Calculated properties

Calculations on TaZnBi in I4/mmm with PET-OMat-S (machine-learned potential) yield a min. optical phonon freq. at Γ (imag. as negative) of 59.01 cm⁻¹.